[a collision-limit estimate on ωB97M-V//PBE0-D3(BJ) with Lindemann falloff] gas-phase reaction N2 → 2 N (remark: not checked against measurements; unsure, as CCSD(T) disagrees): decadic logarithm of the maximum rate coefficient in s⁻¹ at 300 °C in 100 Pa of N2 = -79.8